r2SCAN on HSE06 geometries gives a Tc<sub>Al</sub> center in sapphire (aluminium oxide) (charge +1, spin 3/2, about C3 symmetry, nucleus: Al with 6 O at 1.85 to 1.98 Å, 3.52 Å from the atom with the most spin, mean of 3 alike) (remark: the isotropic part lacks core polarization) an isotropic component of the aluminum-27 hyperfine interaction of 2.73 MHz and an axial part b of the aluminum-27 hyperfine interaction (A∥ = A<sub>iso</sub> + 2b) of 0.62 MHz.
DD-PBE0 on HSE06 geometries gives B on Al's site next to Y on Al's site in wurtzite AlN (space group P63mc) (charge +1, spin 1/2, about Cs symmetry, nucleus: Al with 4 N at 1.87 to 1.89 Å, 4.61 Å from the atom with the most spin, mean of 2 alike) (remark: the isotropic part lacks core polarization) an isotropic component of the aluminum-27 hyperfine interaction of 3.44 MHz and an axial part b of the aluminum-27 hyperfine interaction (A∥ = A<sub>iso</sub> + 2b) of 1.18 MHz.
PBEsol on HSE06 geometries gives Al on Si's site next to Al on Si's site in 4H-SiC (space group P63mc) (4H polytype, charge 0, spin 1, on the quasi-cubic site of Si and the quasi-cubic site of Si, about Cs symmetry, nucleus: Al with 4 C at 1.96 to 2.00 Å, part of the defect, 1.99 Å from the atom with the most spin, mean of 2 alike) (remark: the ground state is unsure; probably depends on the cell's size; the isotropic part lacks core polarization) an isotropic component of the aluminum-27 hyperfine interaction of -7.50 MHz and an axial part b of the aluminum-27 hyperfine interaction (A∥ = A<sub>iso</sub> + 2b) of 1.99 MHz.
DFT-HSE06 predicts that the Al<sub>Zr</sub>-Y<sub>Zr</sub> associate in ordered Hf<sub>0.5</sub>Zr<sub>0.5</sub>O<sub>2</sub> (space group No. 7) (polar orthorhombic phase, Hf and Zr in alternate (001) planes, charge -1, spin 1/2, about C1 symmetry, nucleus: Al with 6 O at 1.91 to 2.01 Å, part of the defect, 1.91 Å from the atom with the most spin) (remark: this charge is never the stable one; the isotropic part lacks core polarization) has an isotropic component of the aluminum-27 hyperfine interaction of -29.3 MHz and an axial part b of the aluminum-27 hyperfine interaction (A∥ = A<sub>iso</sub> + 2b) of 0.98 MHz.